At the r2SCAN+DMFT at 600 K with a fixed double counting level, Ti₂TaFe₄Ru₂Ge₃ (I4/mmm) (double counting: fixed, bands: r2scan, kelvin: 600) shows a minimum of the magnetic-ion character at the VBM and at the CBM (DMFT, 0 if gapless or if the gap is set by a wide band) of 0.00 %.
At the r2SCAN meta-GGA level, Cu2GaGe (P-3m1) shows a formation energy from the elements of 0.0 eV/atom.
According to r2SCAN+rVV10, V₃NiSb₅ (P1̄) has a crystal density of 7.29 g/cm3, an E_compound − E_competing phases of 97 meV/atom, a cohesive energy per atom of 3.91 eV/atom and a DOS at the Fermi level of 0.37 per eV per atom.
According to r2SCAN+U, Li₃MnAl₂NbO₇ (R3m) has a net spin moment of 0.0 Bohr magnetons per atom.
At the r2SCAN meta-GGA level, FeCo₅Ga₆ (Immm) shows a net spin moment of 0.0 Bohr magnetons per atom.
At the r2SCAN meta-GGA level, Ba₂CaC₆O₆N₆ (R3̄) shows a net spin moment of 0.0 Bohr magnetons per atom.
At the r2SCAN+rVV10 level, Zr₃O₅Se (R3̄m) shows a crystal density of 6.04 g/cm3, an E_compound − E_competing phases of 49 meV/atom and a cohesive energy per atom of 7.26 eV/atom.
According to r2SCAN meta-GGA, BaZn₂AsP (P2₁/c) has a formation energy from the elements of -0.8 eV/atom.
According to r2SCAN+rVV10, CuFe2Au2F14 (P-1) has a largest site-resolved magnetic moment of 3.96 μ_B, a μ_0M_s of 0.00 T and a FM stabilisation energy against the most favourable competing order of -74 meV per magnetic atom.
According to r2SCAN meta-GGA, a (1 0 0)-oriented LiTlGe₇ surface (P4̄3m) has a γ_surf of 0.6 J/m2.
According to r2SCAN meta-GGA, TaCrC (P4/nmm) has a crystal density of 11.28 g/cm3, an E_compound − E_competing phases of 42 meV/atom, a cohesive energy per atom of 6.77 eV/atom and a DOS at the Fermi level of 0.33 per eV per atom.
At the r2SCAN+U level, Ni2CoO3 (P63/mmc) shows a maximum altermagnetic spin splitting of 0.16 eV, an avg. altermagnetic splitting ΔE_avg of 0.018 eV and an energy of the lowest non-altermagnetic order relative to the lowest altermagnetic order of 12.4 meV per magnetic atom.
According to HSE06 hybrid DFT, MnAlSiPS₃ (P3m1) has a calculated electronic band gap of 2.0 eV.
According to r2SCAN meta-GGA, Sc₃Co₃Ga₂Sn (P6̄2m) has a formation energy from the elements of -0.4 eV/atom.
At the r2SCAN meta-GGA level, Cs₄(OCN)Cl₃ (I4mm) shows a volume of 31 Å3/atom.
According to r2SCAN+D4, scandium oxybromide (ScOBr) (R3̄m) has a crystal density of 4.36 g/cm3.
At the r2SCAN meta-GGA level, NiFeN (P4/mmm) shows a formation energy from the elements of 0.0 eV/atom.
At the r2SCAN meta-GGA level, the (12-32) surface of KPF6 (R-3) shows a γ_surf of 0.2 J/m2.
According to r2SCAN meta-GGA, La2NbAg (P4/nmm) has a volume of 29 Å3/atom.
According to r2SCAN+rVV10, Ga₂TiS₅ (P3m1) has a net spin moment of 0.0 Bohr magnetons per atom.
At the r2SCAN meta-GGA level, Pd₃InSi₄ (P2₁/m) shows a volume of 18 Å3/atom.
At the r2SCAN meta-GGA level, HfTa₂W₄ (R3̄m) (NM calculation) shows a formation energy from the elements of 0.0 eV/atom.
According to derived from G0W0@HSE06, (NO₂)₂Zr₄(NO₃)(PO₄)₂(OH)F₁₀ (P1) has a G0W0 correction to the HSE06 band gap of 3.47 eV.
At the r2SCAN meta-GGA level, BeSn₂N₂ (P2₁2₁2₁) shows a volume of 16 Å3/atom.